| compound | method | remark | thermodynamic threshold energy at 0 K [eV] |
|---|---|---|---|
| the gas-phase dissociative electron attachment e⁻ + IrCl2Br → IrClBr⁻ + Cl | PBE0-D3(BJ)//ωB97X-D3(BJ) | not checked against measurements | -0.36 |